DFT results

Compound  Space group  System  Functional  Remark  Pairing energy for neutral pair from neutral constituents (positive means attraction) [eV]
monoclinic HfO2  P21/c  Al on Hf's site next to Ba on Hf's site  HSE06  the host may rearrange around Al_Hf–Ba_Hf(0); the host may rearrange around Ba_Hf(0)  2.05